r2SCAN+rVV10 run on C21H12ClN3O (space group P-1) finished: Bader partial charge averaged over C sites = 0.20 e, Bader partial charge averaged over H sites = 0.09 e, Bader partial charge averaged over O sites = -1.19 e, Bader partial charge averaged over N sites = -1.26 e, Bader partial charge averaged over Cl sites = -0.27 e
r2SCAN meta-GGA run on Ni7V5 (space group C2/m) finished: Bader partial charge averaged over V sites = 0.90 e, Bader partial charge averaged over Ni sites = -0.64 e
r2SCAN+rVV10 run on cesium tin(IV) iodide (space group Fm-3m) finished: Bader partial charge averaged over Cs sites = 0.84 e, Bader partial charge averaged over Sn sites = 1.33 e, Bader partial charge averaged over I sites = -0.50 e
r2SCAN+U run on VBi2O5 (space group Ama2) finished: Bader partial charge averaged over Bi sites = 1.97 e, Bader partial charge averaged over V sites = 2.10 e, Bader partial charge averaged over O sites = -1.21 e